Computed values

Q: What does r2SCAN meta-GGA give for neutral interstitial C (C_i) in 211 MAX phase Nb2AlC (pure-element reservoirs, 32-atom supercell)?
A: The formation energy is 0.86 eV.

Q: What does revTPSS give for a neutral O vacancy (V_O) (site 3 of 6) in HfZr3O8 (hafnium zirconium oxide) (Amm2) (pure-element reservoirs, 24-atom supercell) (remark: doubtful: it includes the strain energy of another functional's geometry)?
A: The formation energy is 6.16 eV.

Q: What does r2SCAN meta-GGA give for a neutral Li interstitial in Li (Im-3m) (54-atom cell, from the pure elements)?
A: The formation energy is 0.56 eV.

Q: What does MACE-MPA-0 (machine-learned potential) give for a neutral B vacancy (V_B) (3-fold site) in Ta3B4 (tantalum boride) (Immm) (supercell size: 35 atoms, chemical potential limit: B-rich)?
A: The formation energy is 1.35 eV.

Task: estimate the MACE-MPA-0 (machine-learned potential) result for a neutral Bi-on-As antisite defect (Bi_As) (next to 3 Bi) in Bi3As5 (bismuth arsenide) (R3m) (supercell size: 32 atoms, chemical potential limit: Bi-rich).
Answer: formation energy 0.53 eV

Task: estimate the DFT-LDA result for a neutral O vacancy (site 5 of 7) in NaBH8O7 (P-1) (34-atom cell, from the pure elements) (remark: doubtful: it includes the strain energy of another functional's geometry).
Answer: formation energy 4.20 eV

Task: estimate the GGA-PBE result for neutral interstitial N (N_i) in Li16Nb2N8O (R-3) (pure-element reservoirs, 27-atom supercell).
Answer: formation energy 2.04 eV

Q: What does r²SCAN+rVV10 give for a neutral Na vacancy (V_Na) in NaH (sodium hydride) (I4/mmm) (biaxially strained by +0.5% in the (001) plane, supercell of 32 atoms, hydrogen-rich) (remark: doubtful: it includes the strain energy of another functional's geometry)?
A: The formation energy is 2.90 eV.